DFT results

superlattice built from repeated rutile TiO$_2$/SnO$_2$ (001) bilayers, 3 and 3 cation planes in turn, stress-free by HSE06 on r2SCAN+rVV10 geometries (remark: not checked against measurements) → energy relative to 0.5 rutile TiO2 + 0.5 rutile SnO2 79.6 meV per formula unit